{"formula": "a Σ9(114) grain boundary in Mo, second form, with S in hole 3", "xc": "r²SCAN", "GB expansion e_GB [Å]": 0.711, "area-specific resistance [fΩ m²]": 1.291}
{"formula": "a Σ5(310) grain boundary in Cu with O in hole 1", "xc": "r²SCAN", "GB expansion e_GB [Å]": 0.730, "area-specific resistance [fΩ m²]": 0.947}